DFT results

Al₅FeMn₄ in C2/m, #12, j: 0.6, double counting: fixed, bands: r2scan, kelvin: 600, wavelength: 5000 by r²SCAN+DMFT at 600 K with J = 0.6 eV and a fixed double counting, paramagnetic, from the conductivity under 0.5 eV -> ħω_p (DMFT, σ(ω) integrated from 0 to 0.5 eV) 4.31 eV
GaFe₄Mn in P-1, #2 by r²SCAN+DMFT at 600 K with a fixed double counting, paramagnetic, from the conductivity under 0.5 eV -> ħω_p (DMFT, σ(ω) integrated from 0 to 0.5 eV) 4.14 eV
FeMnZr in Amm2, #38, j: 1.1, double counting: fixed, bands: r2scan, kelvin: 600, wavelength: 5000 by r²SCAN+DMFT at 600 K with J = 1.1 eV and a fixed double counting, paramagnetic, from the conductivity under 0.5 eV -> ħω_p (DMFT, σ(ω) integrated from 0 to 0.5 eV) 4.02 eV
Co₃Fe₅ in Im-3m, #229 by r²SCAN+DMFT at 600 K with a fixed double counting, paramagnetic, from the conductivity under 0.5 eV -> ħω_p (DMFT, σ(ω) integrated from 0 to 0.5 eV) 5.34 eV
Mn2FeSi in F-43m, j: 0.2, double counting: fixed, bands: r2scan, kelvin: 600, wavelength: 5000 by r²SCAN+DMFT at 600 K with J = 0.2 eV and a fixed double counting, paramagnetic, from the conductivity under 0.5 eV -> ħω_p (DMFT, σ(ω) integrated from 0 to 0.5 eV) 3.26 eV
TaTiN₂ in R-3m, #166, double counting: following, bands: r2scan, kelvin: 600, wavelength: 633 by r²SCAN+DMFT at 600 K with no U on the anions, paramagnetic, from the conductivity under 0.5 eV -> ħω_p (DMFT, σ(ω) integrated from 0 to 0.5 eV) 8.75 eV
Sn₂Co₃Ti₂ in R3m, #160 by r²SCAN+DMFT at 600 K with a fixed double counting, paramagnetic, from the conductivity under 0.5 eV -> ħω_p (DMFT, σ(ω) integrated from 0 to 0.5 eV) 1.92 eV
hexagonal perovskite Ir₂MgBa₃O₉, double counting: following, kelvin: 600, wavelength: 633 by r²SCAN+DMFT at 600 K with no U on the anions, paramagnetic, from the conductivity under 0.5 eV -> ħω_p (DMFT, σ(ω) integrated from 0 to 0.5 eV) 2.43 eV
Fe₄NaSb₁₂ skutterudite by r²SCAN+DMFT at 600 K with no U on the anions and a fixed double counting, paramagnetic, from the conductivity under 0.5 eV -> ħω_p (DMFT, σ(ω) integrated from 0 to 0.5 eV) 2.48 eV